When an Au_Ga[0] center in AuGa₃Mg₃Pd₂ [No. 189] (27-atom cell, from the pure elements) is calculated with r2SCAN+SOC (remark: doubtful: it includes the strain energy of another functional's geometry), the formation energy is 0.0 eV.

When an Oᵢ[0] center in InN₄Sc₂Y [No. 65] (32-atom cell, from the pure elements) is calculated with DFT-HSE06 (remark: doubtful: it includes the strain energy of another functional's geometry), the formation energy is 0.1 eV.